formula & space group & system & functional & lowest optical-branch frequency at the BZ center (negative for an imaginary mode) [cm⁻¹] \\
\hline
orthorhombic LaIBr$_2$ & Cmc2$_1$ & [100] axis strained by +2%, remaining dimensions unchanged & HSE06+D3(BJ) & 50.50 \\